DFT results

formula, case, method, average outward breathing displacement of the defect's nearest neighbours [Å], max. displacement of host atoms [Å]
CuPt-ordered InAlP2, "neutral P vacancy (next to 3 Al and 1 In), 28-atom simulation cell", PBEsol, -0.136, 0.883
Heusler Ru2FeSn, "neutral Ru vacancy, 32-atom simulation cell", PBEsol, -0.087, 0.160